RPBE at r2SCAN's lattice predicts that a nearest-neighbor N_As–v_As pair in zinc blende AsGa (charge state +1, C1 symmetry) (remark: the cell may be too small) has a shortest N–Ga bond length at the defect (64-site supercell, single k-point) of 1.980 Å.